r2SCAN on HSE06 geometries predicts that a Li–Ti defect pair (Li$_{\mathrm{Mg}}$–Ti$_{\mathrm{Mg}}$) in MgO (charge 0, spin 1/2, about Cs symmetry, nucleus: Mg with 6 O at 2.07 to 2.13 Å, 2.96 Å from the atom with the most spin, mean of 2 alike) has a ²⁵Mg nuclear quadrupole coupling constant of -1.29 MHz and a local spin population from Voronoi analysis of 0.003 electrons.

RPBE gives Ti at the Ir(111)/N-terminated wurtzite AlN(000$\bar{1}$) coincidence interface (one solute atom per 0.77 nm², matched at 4:3 surface cells, rotated by 30°, AlN strained by 1% and 1%) (remark: not checked against measurements; an idealized interface, with no sites tried inside the AlN) a segregation energy at the most stable site, relative to a substitutional site in bulk Ir (negative = favorable segregation) of -0.28 eV.

r2SCAN ΔSCF on r2SCAN+rVV10 geometries gives a surface W atom (bonded to 10 W, and to P of the adsorbate; level with the adsorbate-free surface's top heavy atom) beside reacted BuPO3H2 (split into C4H10O2P (on W) and OH (on W)) on pristine tungsten (110) substrate (coverage 0.67 per nm²) (remark: its lab check passed, but had no case like this; other products may be lower) a W 4f7/2 core-level binding energy relative to E$_F$ (calibrated against one experimental peak) of 30.88 eV, a W 4f7/2 core-level shift with respect to the substrate line of -0.51 eV, an initial-state contribution to the W 4f7/2 core-level shift relative to the substrate peak of -0.44 eV and a final-state relaxation term in BE(W 4f7/2) − BE(substrate W 4f7/2) of -0.07 eV.

rev-vdW-DF2 predicts that the band of the symmetric C-H stretch of CH3 bonded to N (6 modes per cell) at the reacting site after the step O-H* + Hf(NMe2)4 → O-Hf(NMe2)3* + HNMe2 on 4H-SiC(0001), with one OH on each top Si atom (1.0 nm² cell) (remark: not checked against measurements; an idealized termination; the product may have lower forms) has an infrared intensity per cell for polarization perpendicular to the surface of 120 km/mol.